DFT results

Formula	Space group	System	Theory	Result
MgSc3Cu2	P4/mmm	-	AM05	density of states within about 0.2 eV of the Fermi energy 0.772 states/eV per atom
Pb2Si3Ge5	R3m	on the lattice of Sn2Si3Ge5	AM05	density of states within about 0.2 eV of the Fermi energy 0.134 states/eV per atom
rhombohedral Au3AgZn4 intermetallic	R-3m, No. 166	-	AM05	density of states within about 0.2 eV of the Fermi energy 0.236 states/eV per atom
monoclinic Zr2RuGe (zirconium ruthenium germanide)	P21/m, No. 11	-	r2SCAN	density of states within about 0.2 eV of the Fermi energy 0.463 states/eV per atom
rhombohedral Mg4LiAg2 intermetallic	R-3m, No. 166	on the lattice of Mg4PdAg2	TASK	density of states within about 0.2 eV of the Fermi energy 0.298 states/eV per atom
trigonal Sc3Zn2Ge (scandium zinc germanide)	P-3m1, No. 164	-	HSE06	density of states within about 0.2 eV of the Fermi energy 0.399 states/eV per atom; polycrystalline shear modulus in the Voigt-Reuss-Hill approximation 46.65 GPa; Hill-averaged Young's modulus 118.0 GPa; elastic constant C11 170.8 GPa; elastic constant C12 54.29 GPa; elastic constant C13 31.71 GPa
VRuPdAu	Pmmm	-	LDA	density of states within about 0.2 eV of the Fermi energy 0.910 states/eV per atom; Fermi-surface average of v_F 2.577 10⁵ m/s; spin polarisation near the Fermi level 47.07 %; maximum spin magnetic moment on a single atom 0.571 μ_B
rhombohedral Co2NiGe2 (cobalt nickel germanide)	R3m, No. 160	-	HSE12	density of states within about 0.2 eV of the Fermi energy 0.317 states/eV per atom
orthorhombic NaMgLa2 intermetallic	Pmm2, No. 25	-	PBEsol	density of states within about 0.2 eV of the Fermi energy 0.950 states/eV per atom; Fermi-surface average of v_F 3.688 10⁵ m/s; polycrystalline shear modulus in the Voigt-Reuss-Hill approximation 11.00 GPa; Hill-averaged Young's modulus 28.04 GPa; direction-averaged Drude plasma frequency 4.349 eV; orientationally averaged ρλ figure of merit 13.26 10⁻¹⁶ Ω m²
orthorhombic Nb4Mo3Pt intermetallic	Pmmm, No. 47	-	WC	density of states within about 0.2 eV of the Fermi energy 0.726 states/eV per atom
trigonal NbTi3Sb2P2	P3m1, No. 156	+1.5% uniaxial strain along [0001]	HSE06	density of states within about 0.2 eV of the Fermi energy 0.326 states/eV per atom; total energy per atom referenced to zero strain 1.782 meV atom⁻¹; uniaxial stress (tension positive) 2.074 GPa
tetragonal Nb7Au intermetallic	P4/mmm, No. 123	-	r2SCAN	density of states within about 0.2 eV of the Fermi energy 0.846 states/eV per atom
trigonal CaIn2Ge2 (calcium indium germanide)	P-3m1, No. 164	-	LDA	density of states within about 0.2 eV of the Fermi energy 0.153 states/eV per atom
hexagonal HfPd2Zn intermetallic	P63/mmc, No. 194	-	LAK	density of states within about 0.2 eV of the Fermi energy 0.505 states/eV per atom
cubic La3CoSn intermetallic	Pm-3m, No. 221	+1.6% biaxial strain in the (111) plane	OFR2	density of states within about 0.2 eV of the Fermi energy 0.728 states/eV per atom; total energy per atom referenced to zero strain 4.624 meV atom⁻¹; average in-plane stress (σ_xx + σ_yy)/2 (tensile > 0) 1.701 GPa
trigonal ordered Zr1.5Ti0.5BiP	P3m1, No. 156	-	SG4	density of states within about 0.2 eV of the Fermi energy 0.326 states/eV per atom